Calculated properties

r²SCAN-D4/SMD//B3LYP-D4 run on aqueous cleavage of the Si-O bond of Si(OH)3-OSO2OH (a cluster model of SiO2 in sulfuric acid) by H2PO4⁻, 3 additional explicit water molecules, 1 M etchant, associative mechanism (remark: this method missed its lab check) finished: Gibbs energy barrier at 25 °C (largest rise from the reactants or any minimum reached first) = 29.9 kJ/mol, log10 of the Eyring rate per bond in s⁻¹ (25 °C, 1 mol/L of etchant) = 7.6
PBEsol ΔSCF on r²SCAN+rVV10 geometries run on amorphous SiO2 with 2.1 OSiMe3 and 2.1 OH per nm², B atom (in BCl2; bonded to 2 Cl, and to C of the surface) of reacted BCl3 (split into CH3BCl2 (with CH3 from the slab, with no bond to the surface) and Cl (on Si)), coverage 0.69 per nm² (remark: not checked against measurements; one small patch, and a learned potential made the glass; the surface is metastable, as it has a lower form; other products may be lower) finished: core-level B 1s binding-energy shift (relative to B bonded to 3 Cl in gaseous BCl3) = -2.48 eV
PBEsol on HSE06 geometries run on amorphous InGaZnO4 capped with amorphous Al2O3, O vacancy with added 2 H (charge +2; 1.7 Å into the amorphous InGaZnO4 from the interface; nearest its centre are H at 1.4 Å, O at 1.6 Å and Zn at 2.1 Å) in a stack (remark: atoms' shifts narrowly missed their lab check; one small model of the interface) finished: initial-state O 1s binding-energy shift caused by the defect (one atom 1.6 Å from the defect's centre) = 0.54 eV, initial-state Zn 2p binding-energy shift caused by the defect (one atom 2.1 Å from the defect's centre) = 1.07 eV, initial-state O 1s binding-energy shift caused by the defect (one atom 2.2 Å from the defect's centre) = 0.47 eV, initial-state Ga 2p binding-energy shift caused by the defect (one atom 2.4 Å from the defect's centre, the lower in value of 2 sorts there) = 0.50 eV, initial-state Ga 2p binding-energy shift caused by the defect (one atom 2.4 Å from the defect's centre, the higher in value of 2 sorts there) = 0.88 eV, initial-state Ga 2p binding-energy shift caused by the defect (one atom 3.0 Å from the defect's centre) = 0.86 eV
ωB97X-D3(BJ) run on gaseous Sc(OAc)3⁻, doublet, anion of: tris(acetato)scandium (remark: the ion is at best metastable) finished: zero-point energy = 4.145 eV
ωB97X-D3(BJ) run on transition state of the gas-phase ligand exchange Ir(hfac)(CO)2 + Al(CH3)3 → Ir(CH3)(CO)2 + Al(hfac)(CH3)2, singlet path; hfac: hexafluoroacetylacetonate finished: magnitude of the imaginary frequency = 116 cm-1, total Hirshfeld charge on the first reactant's atoms = 0.20 e
PBEsol on r²SCAN+rVV10 geometries run on a (111) superlattice of rock-salt MgO and ZnO, 3 and 1 cation planes in turn, stress-free, space group R-3m, pseudocubic axes a ≤ b ≤ c (remark: this method missed its lab check) finished: optical permittivity along a = 3.56, optical permittivity along b = 3.56, optical permittivity along c = 3.56
DFT (r2SCAN) run on a-In-Zn-O (cation ratio In:Zn = 1:3), O atom (bonded to 2 In and 2 Zn; 2.86 Å from the defect) at an O vacancy holding one H (charge -1; as H on metal; the missing O was bonded to 2 In and 2 Zn; nearest metals Zn at 1.9 Å, In at 1.9 Å, Zn at 2.1 Å, In at 2.4 Å and Zn at 2.7 Å) (remark: not checked against measurements; a learned potential made the glass; it may ionize in a larger cell; metals trap two of the electrons, and in HSE06 such forms are almost never as stable as charge +1; without the cell's charged background, about 0.2 eV higher per unit of positive charge; with the core hole its sign may differ) finished: initial-state O 1s binding-energy shift (relative to its element's mean in the defect-free film) = 0.20 eV, initial-state O 1s binding-energy shift (relative to the same atom without the defect) = -0.09 eV
rev-vdW-DF2 run on θ_O = 0.5 ML on Mo(110), threefold hollow sites, (2×1), band of the in-plane vibration of H bonded to three Mo (mixed with the up-and-down vibration of H bonded to three Mo; the higher in wavenumber of 2 such; 2 modes per cell) at the reacting site after the step H2 → H* + H* (H2 dissociates at a bond to H), 1.1 nm² per periodic cell (remark: not checked against measurements; the product may have lower forms) finished: infrared intensity (per cell, field normal to the surface) = 1.6 km/mol
ωB97X-D3(BJ) run on formation of RhH2(SH)(CO)3 from RhH(CO)3 and H2S by gas-phase oxidative addition finished: Hirshfeld charge on the Rh in the first reactant = 0.07 e, S-H distance (reacting bond in the second reactant) = 1.34 Å, S-H Mayer bond order (reacting bond in the second reactant) = 0.99, Hirshfeld charge on the S in the second reactant = -0.13 e
r²SCAN+rVV10 run on F-covered Pd(111) at a coverage of 7.6 F atoms/nm², starting from the clean surface, 0.79 nm² slab cell (remark: a rebuilt layer, which a real surface needn't reach; its electronic state is in doubt; r2SCAN+rVV10's magnetism here may be an artefact) finished: mean Bader charge before the modification (surface Pd bonded to 1 F of the added atoms) = -0.04 e, mean Bader charge after the modification (surface Pd bonded to 1 F of the added atoms) = 0.21 e, mean length of the intact back bonds to Pd before the modification (surface Pd bonded to 1 F of the added atoms) = 2.754 Å, mean length of the intact back bonds to Pd after the modification (surface Pd bonded to 1 F of the added atoms) = 2.766 Å
DFT (r2SCAN) run on sinoite (Si2N2O), F(O) center, spin magnetic moments of 1 and 0 μB in charge states 0 and -1, respectively, metastable in charge state -1 (remark: one charge is never the lowest (negative U); this method missed its lab check) finished: transition level above valence band (0/-1) = 4.00 eV, transition level below conduction band (0/-1) = 1.63 eV
r²SCAN+rVV10 run on otherwise H-covered 3C-SiC(001)-2×1, reaction H(g) + CH3* → CH2* + H2(g) (abstraction by a radical) at a surface Si atom, a neighbouring Si bears H, 1.52 nm² cell finished: zero-point correction to the transition-state energy (relative to the separated reactants) = -0.06 eV, zero-point correction to the reaction energy (from the separated reactants to the separated products) = -0.09 eV